Q: What does r2SCAN+U give for monoclinic CaNiRuO<sub>6</sub> (calcium nickel ruthenium oxide) (space group C2) (300 K)?
A: The median free path (heat carriers) is 18 nm, the median speed (heat carriers) is 3.2 km/s and the median lifetime (heat carriers) is 5.1 ps.

Task: estimate the r2SCAN+U result for triclinic Li<sub>2</sub>CoW<sub>2</sub>O<sub>8</sub> (lithium cobalt tungsten oxide) (space group P-1) (300 K).
Answer: median free path (heat carriers) 26 nm, median speed (heat carriers) 2.8 km/s and median lifetime (heat carriers) 8.8 ps

Task: estimate the r2SCAN+rVV10 result for monoclinic manganese phosphorus trisulfide (space group C2/m) (300 K).
Answer: median free path (heat carriers) 53 nm, median speed (heat carriers) 3.2 km/s and median lifetime (heat carriers) 16 ps

Q: What does DFT (r2SCAN) give for triclinic CaPdVO<sub>5</sub> (calcium palladium vanadium oxide) (space group P-1) (600 K)?
A: The median free path (heat carriers) is 3.6 nm, the median speed (heat carriers) is 2.9 km/s and the median lifetime (heat carriers) is 1.3 ps.

Q: What does DFT (r2SCAN) give for Zn2MoO4(SeO3) (space group P21) (at 300 K)?
A: The median free path (heat carriers) is 13 nm, the median speed (heat carriers) is 2.1 km/s and the median lifetime (heat carriers) is 4.9 ps.

Task: estimate the DFT (r2SCAN) result for monoclinic BeGeAsP (space group Cc) (600 K).
Answer: median free path (heat carriers) 160 nm, median speed (heat carriers) 3.2 km/s and median lifetime (heat carriers) 46 ps

Q: What does DFT (r2SCAN) give for LiNbO3-type ZnSnO3 (space group R3c) (at 600 K)?
A: The median free path (heat carriers) is 24 nm, the median speed (heat carriers) is 3.3 km/s and the median lifetime (heat carriers) is 6.4 ps.

Q: What does DFT (r2SCAN) give for orthorhombic ZnGeAsP (space group I2<sub>1</sub>2<sub>1</sub>2<sub>1</sub>) (300 K)?
A: The median free path (heat carriers) is 290 nm, the median speed (heat carriers) is 2.8 km/s and the median lifetime (heat carriers) is 82 ps.

Task: estimate the r2SCAN+rVV10 result for orthorhombic germanium monoselenide (300 K).
Answer: median free path (heat carriers) 24 nm, median speed (heat carriers) 1.6 km/s and median lifetime (heat carriers) 13 ps

Q: What does r2SCAN+U give for SrNiSi2O6 (space group C2/c) (at 600 K)?
A: The median free path (heat carriers) is 9.6 nm, the median speed (heat carriers) is 3.3 km/s and the median lifetime (heat carriers) is 2.8 ps.

Task: estimate the DFT (r2SCAN) result for GdYV2O8 (space group I-4m2) (at 600 K).
Answer: median free path (heat carriers) 15 nm, median speed (heat carriers) 3.2 km/s and median lifetime (heat carriers) 4.1 ps

Q: What does DFT (r2SCAN) give for Sr2LaTaN4 (space group Pmn21) (at 300 K)?
A: The median free path (heat carriers) is 45 nm, the median speed (heat carriers) is 2.4 km/s and the median lifetime (heat carriers) is 18 ps.

Q: What does DFT (r2SCAN) give for monoclinic lutetium pyrosilicate (space group P2<sub>1</sub>/c) (300 K)?
A: The median free path (heat carriers) is 66 nm, the median speed (heat carriers) is 2.9 km/s and the median lifetime (heat carriers) is 21 ps.

Task: estimate the DFT (r2SCAN) result for x-C2S (space group P2<sub>1</sub>/c) (300 K).
Answer: median free path (heat carriers) 3.8 nm, median speed (heat carriers) 2.6 km/s and median lifetime (heat carriers) 1.5 ps

Task: estimate the r2SCAN+U+rVV10 result for rhombohedral Mn<sub>3</sub>PdO<sub>8</sub> (manganese palladium oxide) (space group R-3m) (600 K).
Answer: median free path (heat carriers) 43 nm, median speed (heat carriers) 4.4 km/s and median lifetime (heat carriers) 8.9 ps

Q: What does r2SCAN+rVV10 give for orthorhombic Sr<sub>5</sub>Al<sub>2</sub>As<sub>6</sub> (strontium aluminum arsenide) (space group Pbam) (600 K)?
A: The median free path (heat carriers) is 16 nm, the median speed (heat carriers) is 2.5 km/s and the median lifetime (heat carriers) is 5.7 ps.

Task: estimate the DFT (r2SCAN) result for Ba4Ga6O12S (space group I-43m) (at 300 K).
Answer: median free path (heat carriers) 19 nm, median speed (heat carriers) 2.0 km/s and median lifetime (heat carriers) 7.3 ps

Q: What does r2SCAN+U+rVV10 give for monoclinic CsTi<sub>2</sub>Cl<sub>7</sub> (cesium titanium chloride) (space group P2<sub>1</sub>/m) (600 K)?
A: The median free path (heat carriers) is 3.5 nm, the median speed (heat carriers) is 1.6 km/s and the median lifetime (heat carriers) is 2.4 ps.

Q: What does r2SCAN+rVV10 give for cubic Al<sub>4</sub>SbAs<sub>3</sub> (space group P-43m) (300 K)?
A: The median free path (heat carriers) is 380 nm, the median speed (heat carriers) is 2.7 km/s and the median lifetime (heat carriers) is 120 ps.

Q: What does r2SCAN+rVV10 give for rhombohedral CsLaS<sub>2</sub> (cesium lanthanum sulfide) (space group R-3m) (300 K)?
A: The median free path (heat carriers) is 19 nm, the median speed (heat carriers) is 2.0 km/s and the median lifetime (heat carriers) is 12 ps.

Task: estimate the DFT (r2SCAN) result for MgZrNi2Sb2 (space group I-42d) (at 300 K).
Answer: median free path (heat carriers) 48 nm, median speed (heat carriers) 2.9 km/s and median lifetime (heat carriers) 14 ps

Q: What does DFT (r2SCAN) give for cubic NiInCr<sub>4</sub>Se<sub>8</sub> (nickel indium chromium selenide) (space group F-43m) (300 K)?
A: The median free path (heat carriers) is 95 nm, the median speed (heat carriers) is 2.2 km/s and the median lifetime (heat carriers) is 32 ps.

Task: estimate the DFT (r2SCAN) result for rhombohedral RbScO<sub>2</sub> (rubidium scandium oxide) (space group R-3m) (300 K).
Answer: median free path (heat carriers) 17 nm, median speed (heat carriers) 3.4 km/s and median lifetime (heat carriers) 6.2 ps

Task: estimate the r2SCAN+U result for monoclinic CoVO<sub>4</sub> (cobalt vanadium oxide) (space group C2/m) (600 K).
Answer: median free path (heat carriers) 26 nm, median speed (heat carriers) 4.0 km/s and median lifetime (heat carriers) 5.3 ps

Task: estimate the DFT (r2SCAN) result for trigonal CaBiSbO<sub>6</sub> (space group P-31c) (300 K).
Answer: median free path (heat carriers) 40 nm, median speed (heat carriers) 2.6 km/s and median lifetime (heat carriers) 16 ps

Q: What does DFT (r2SCAN) give for LaHO (space group P4/nmm) (at 300 K)?
A: The median free path (heat carriers) is 130 nm, the median speed (heat carriers) is 2.9 km/s and the median lifetime (heat carriers) is 35 ps.

Task: estimate the r2SCAN+rVV10 result for cubic La<sub>3</sub>In<sub>5</sub>S<sub>12</sub> (lanthanum indium sulfide) (space group Ia-3d) (600 K).
Answer: median free path (heat carriers) 56 nm, median speed (heat carriers) 2.1 km/s and median lifetime (heat carriers) 26 ps

Task: estimate the DFT (r2SCAN) result for filled skutterudite CeOs<sub>4</sub>P<sub>12</sub> (600 K).
Answer: median free path (heat carriers) 63 nm, median speed (heat carriers) 3.5 km/s and median lifetime (heat carriers) 19 ps

Q: What does r2SCAN+U give for Mn2SiO4 (space group Pnma) (at 300 K)?
A: The median free path (heat carriers) is 23 nm, the median speed (heat carriers) is 3.3 km/s and the median lifetime (heat carriers) is 6.1 ps.

Task: estimate the DFT (r2SCAN) result for Ta5B6 (space group Cmmm) (at 600 K).
Answer: median free path (heat carriers) 50 nm, median speed (heat carriers) 2.9 km/s and median lifetime (heat carriers) 20 ps

Q: What does DFT (r2SCAN) give for γ-sodium metaaluminate (600 K)?
A: The median free path (heat carriers) is 11 nm, the median speed (heat carriers) is 3.7 km/s and the median lifetime (heat carriers) is 2.0 ps.

Task: estimate the r2SCAN+U+rVV10 result for Mn2PdO6 (space group P-31m) (at 300 K).
Answer: median free path (heat carriers) 130 nm, median speed (heat carriers) 4.7 km/s and median lifetime (heat carriers) 24 ps